Compound, Space group, Method, Largest shear thickness coupling k2 [%], Largest clamped film e31f [C/m²], Largest harvesting figure [GPa]
half-Heusler PdYSb, F-43m, r2SCAN, 1.4, 0.37, 0.83
BiCa2SbO6, R3, r2SCAN, 12.0, 1.31, 7.5